According to PBEsol, Ni₄WNb₃Si₄ (#6) has a mean distance from the Ni site to its 4 nearest neighbours of 2.295 Å.